Computed values

Q: What does HSE06@PBE give for the (100) surface of CdHgZnTe3 (Imm2) (6.7 Å film)?
A: The calculated smallest direct gap is 1.874 eV.